First-principles data

r2SCAN predicts that Ce2RhPt4Si3 (P4/nmm) has a calculated density of 11.62 g/cm3, a decomposition energy ΔEd (compound minus competing phases) of 55 meV atom⁻¹, an atomisation energy per atom of 6.13 eV/atom and an electronic density of states at the Fermi level N(EF) of 0.75 per eV per atom. r2SCAN gives Cs2PbBi2 (Ibam) a calculated density of 5.67 g/cm3, a decomposition energy ΔEd (compound minus competing phases) of 86 meV atom⁻¹ and an atomisation energy per atom of 2.13 eV/atom. r2SCAN predicts that MgCoO3 (R-3) has a calculated density of 4.67 g/cm3, a decomposition energy ΔEd (compound minus competing phases) of 52 meV atom⁻¹ and an atomisation energy per atom of 4.83 eV/atom. PBE predicts that Rb2CaMgF6 (Fm-3m) has a calculated density of 3.62 g/cm3, a decomposition energy ΔEd (compound minus competing phases) of -9 meV atom⁻¹ and an atomisation energy per atom of 4.54 eV/atom. r2SCAN gives BaMn2Bi2 (I4/mmm) a calculated density of 7.36 g/cm3, a decomposition energy ΔEd (compound minus competing phases) of -20 meV atom⁻¹ and an atomisation energy per atom of 3.16 eV/atom. r2SCAN gives NaCuMnSe2 (P3m1) a calculated density of 4.79 g/cm3, a decomposition energy ΔEd (compound minus competing phases) of -10 meV atom⁻¹ and an atomisation energy per atom of 3.50 eV/atom. r2SCAN predicts that YFe4Co4Ni4 (I4/mmm) has a calculated density of 8.15 g/cm3, a decomposition energy ΔEd (compound minus competing phases) of 163 meV atom⁻¹, an atomisation energy per atom of 4.73 eV/atom and an electronic density of states at the Fermi level N(EF) of 0.99 per eV per atom. LDA predicts that ZrCoAs (F-43m) has a calculated density of 7.98 g/cm3. r²SCAN+rVV10 predicts that CsMnAs (P4/nmm) has a calculated density of 5.16 g/cm3, a decomposition energy ΔEd (compound minus competing phases) of -134 meV atom⁻¹ and an atomisation energy per atom of 3.11 eV/atom. r²SCAN+D4 predicts that SiPH6I (Pmn21) has a calculated density of 1.94 g/cm3 and a decomposition energy ΔEd (compound minus competing phases) of 33 meV atom⁻¹. r2SCAN predicts that EuBe3Al2O7 (P1) has a calculated density of 4.81 g/cm3, a decomposition energy ΔEd (compound minus competing phases) of 103 meV atom⁻¹ and an atomisation energy per atom of 6.17 eV/atom. PBE predicts that Rb2Li3InTe4 (C222) has a calculated density of 4.12 g/cm3, a decomposition energy ΔEd (compound minus competing phases) of -26 meV atom⁻¹ and an atomisation energy per atom of 2.78 eV/atom.